Computed values

Formula  Space group  System  Method  Computed Eg (direct) [eV]
trigonal GaAlN₂  P3m1  (101̄0) plane strained biaxially by +2.4%  BEEF-vdW  2.322